First-principles data

cubic trihafnium tetranitride [I$\bar{4}$3d], Lu dopant on a Hf site ($\mathrm{Lu_{Hf}}$), 1 in 24
functional: r2SCAN+D3(BJ)
calculated width of the largest electronic gap close to E$_F$: 1.412 eV
calculated gap between the highest occupied and lowest unoccupied levels: 0.000 eV
experimental value: undoped Hf3N4 (cubic (c-Hf3N4), I-43d): band gap = 1.8 eV

Cu5P2 [Ibam]
functional: r2SCAN
formation energy per atom: -0.03 eV per atom

Pb3CdS2Se2 [R-3m], (11-20) surface, 8.3 Å film
functional: SCAN+rVV10
IP: 5.08 eV

CdHgZn$_2$Te$_4$ [Cm]
functional: r2SCAN
mean atomic volume: 31.9 Å³/atom

HfZr$_4$C$_5$ [I4/mmm], (110) slab, 9.3 Å film
functional: HSE06
electronic density of states near the Fermi level (within about 0.2 eV): 0.103 states/eV per atom

ScRh$_3$Si$_7$ [R$\bar{3}$c], In dopant on a Si site ($\mathrm{In_{Si}}$) (9-fold site), 1 in 28
functional: rev-vdW-DF2
electronic density of states near the Fermi level (within about 0.4 eV): 0.128 states/eV per atom

ZrMo$_4$ [I4/m], (100) slab, 14.3 Å film
functional: EAM (force field)
surface energy: 2.33 J m⁻²

AuCu5Zn2 [Pbam], Pt substituting for Au, 1 in 4
functional: r2SCAN
electronic density of states near the Fermi level (within about 0.4 eV): 0.277 states/eV per atom